First-principles data

DFT-PBEsol run on hexagonal MoRu9 [P-6m2] finished: density of states within about 0.2 eV of the Fermi energy = 0.842 states/eV per atom